Calculated properties

When the gas-phase oxidative addition Rh(acac)(CO) + HBr → RhH(acac)Br(CO) (acac: acetylacetonate) is calculated with ωB97X-D3(BJ), the Br···H distance for the cleaved bond in the product is 2.82 Å, the product Mayer bond order for the broken bromine–hydrogen bond is 0.02, the d(Rh–Br) of the new bond in the product is 2.41 Å, the Mayer bond order of the new Rh-Br bond in the product is 0.95, the d(Rh–H) of the new bond in the product is 1.49 Å and the Mayer bond order of the new Rh-H bond in the product is 0.96.
When the gas-phase abstraction SiH(N(CH3)2)3 + Br → Si(N(CH3)2)3 + HBr is calculated with ωB97X-D3(BJ), the interatomic distance R(Br-H) of the newly created bond in the second product is 1.42 Å, the Mayer bond order of the new Br-H bond in the second product is 0.99 and the Hirshfeld charge of the bromine atom in the second product is -0.10 e.